{"formula": "NiCu2", "sg": "Immm", "xc": "r2SCAN meta-GGA", "remark": "doubtful", "density of states within about 0.4 eV of the Fermi level [states/eV per atom]": 0.721}
{"formula": "Al3FeCo2Ni2", "sg": "I4mm", "xc": "DFT (PBEsol)", "density of states within about 0.4 eV of the Fermi level [states/eV per atom]": 0.626, "spin polarisation near the Fermi level [%]": -24.55, "largest spin moment on one atom [μB]": 2.756}
{"formula": "EuNi2As2", "sg": "I4/mmm", "case": "Cu(Ni) defect, doped with 25% copper", "xc": "DFT (PBE)", "remark": "doubtful", "density of states within about 0.4 eV of the Fermi level [states/eV per atom]": 1.003, "spin polarisation near the Fermi level [%]": 55.20}
{"formula": "SrAlGe", "sg": "P-6m2", "xc": "DFT-LDA", "density of states within about 0.4 eV of the Fermi level [states/eV per atom]": 0.414}
{"formula": "TaW2ZrSeS7", "sg": "Pm", "xc": "r2SCAN+rVV10", "density of states within about 0.4 eV of the Fermi level [states/eV per atom]": 0.408}
{"formula": "Hf4TiCN4", "sg": "Cm", "case": "C(N)^0 defect (site 4 of 4), 30-atom supercell", "xc": "DFT (PBE)", "density of states within about 0.4 eV of the Fermi level [states/eV per atom]": 0.262}
{"formula": "NiTi", "sg": "P21/m", "case": "Ag(Ni) defect, -1.5% equibiaxial strain parallel to (010), Ag doping level 12.5%", "xc": "DFT (PBEsol)", "density of states within about 0.4 eV of the Fermi level [states/eV per atom]": 1.036}
{"formula": "body-centered cubic molybdenum", "case": "Mn(Mo) defect, substituted fraction x = 1/32", "xc": "DFT (PBE)", "density of states within about 0.4 eV of the Fermi level [states/eV per atom]": 0.708, "spin polarisation near the Fermi level [%]": 6.63, "net spin moment of the cell [μB]": 2.723, "largest spin moment on one atom [μB]": 2.476}
{"formula": "shandite-type Ni3Sn2S2", "sg": "R-3m", "xc": "r2SCAN meta-GGA", "remark": "doubtful", "density of states within about 0.4 eV of the Fermi level [states/eV per atom]": 0.429}
{"formula": "IrPt3Ge2Si2", "sg": "Pm", "case": "As(Ge) defect (next to 2 Ge, 1 Ir and 5 Pt), doped with 12.5% arsenic", "xc": "r2SCAN meta-GGA", "density of states within about 0.4 eV of the Fermi level [states/eV per atom]": 0.262}
{"formula": "Si2CGe", "sg": "R3m", "case": "C(Ge)^0 defect, 28-atom supercell", "xc": "GFN1-xTB (tight binding)", "density of states within about 0.4 eV of the Fermi level [states/eV per atom]": 0.103}
{"formula": "Ti3Ta3C4N2", "sg": "P4mm", "case": "neutral C vacancy (site 3 of 4), 48-atom cell", "xc": "DFT (PBE)", "density of states within about 0.4 eV of the Fermi level [states/eV per atom]": 0.377}
{"formula": "Mo3NbS8", "sg": "P-6m2", "xc": "optB88-vdW", "density of states within about 0.4 eV of the Fermi level [states/eV per atom]": 0.188}
{"formula": "fcc ruthenium metal", "case": "substitutional vanadium, substituted fraction x = 1/27", "xc": "DFT (PBEsol)", "density of states within about 0.4 eV of the Fermi level [states/eV per atom]": 1.082}
{"formula": "WSiGe", "sg": "Pmmn", "case": "As substituting for Ge, 1 in 8", "xc": "DFT (PBE)", "density of states within about 0.4 eV of the Fermi level [states/eV per atom]": 0.242}
{"formula": "MnZn", "sg": "Pm-3m", "xc": "DFT (PBE)", "density of states within about 0.4 eV of the Fermi level [states/eV per atom]": 0.545, "spin polarisation near the Fermi level [%]": -44.65, "largest spin moment on one atom [μB]": 2.716, "experiment": "Mn0.50Zn0.50 (alloy, β1, CsCl type, Pm-3m): ordered moment = 3.4 μB (for Mn, canted, total Mn moment, neutron diffraction)"}
{"formula": "Hf2Zr3TiN6", "sg": "P3m1", "xc": "DFT (PBE)", "density of states within about 0.4 eV of the Fermi level [states/eV per atom]": 0.332}
{"formula": "TiSnSe4", "sg": "P-3m1", "xc": "r2SCAN+rVV10", "density of states within about 0.4 eV of the Fermi level [states/eV per atom]": 0.198}
{"formula": "Hf5CN4", "sg": "R-3m", "case": "V(N)^0 defect (site 1 of 2), 30-atom supercell", "xc": "DFT (PBEsol)", "remark": "doubtful", "density of states within about 0.4 eV of the Fermi level [states/eV per atom]": 0.275}
{"formula": "NbLi", "sg": "Pm-3m", "xc": "r2SCAN meta-GGA", "density of states within about 0.4 eV of the Fermi level [states/eV per atom]": 0.586}
{"formula": "Ge2SbGaTe5", "sg": "P3m1", "case": "In(Ge) defect (site 1 of 2), doped with 25% indium", "xc": "DFT (PBEsol)", "density of states within about 0.4 eV of the Fermi level [states/eV per atom]": 0.316}
{"formula": "C49 titanium disilicide", "case": "Ga(Si) defect (12-fold site), doped with 25% gallium", "xc": "DFT-LDA", "density of states within about 0.4 eV of the Fermi level [states/eV per atom]": 0.332}
{"formula": "ordered Hf0.75Zr0.25", "sg": "Pmm2", "case": "V(Hf)^0 defect (site 3 of 3), 32-atom supercell", "xc": "r2SCAN meta-GGA", "density of states within about 0.4 eV of the Fermi level [states/eV per atom]": 0.843}
{"formula": "In2MnFeO6", "sg": "P-6m2", "case": "V(In)^0 defect, 30-atom supercell", "xc": "DFT (PBEsol)", "density of states within about 0.4 eV of the Fermi level [states/eV per atom]": 0.257, "spin polarisation near the Fermi level [%]": -4.00, "net spin moment of the cell [μB]": 21.18, "largest spin moment on one atom [μB]": 3.278}